Computed values

1. [Mn(NH₃)₄(H₂O)₂]2+ in water, total spin 5/2 in an octahedral environment: ωB97M-V/SMD//B3LYP-D4 with no outer waters lowest Wiberg bond order from Mn to ammonia 0.18, highest Wiberg bond order from Mn to ammonia 0.19, WBI for the Mn–O_water bond 0.12